At the DD-RSH-CAM level, Sc_{Hf} in hafnon (hafnium silicate) shows a distance from the Sc atom to its nearest neighbour, O (charge +1) of 2.03 Å, a displacement of the Sc atom from the lattice site (charge +1) of 0.26 Å, a distance from the Sc atom to its nearest neighbour, O (charge -1) of 2.14 Å and a displacement of the Sc atom from the lattice site (charge -1) of 0.00 Å.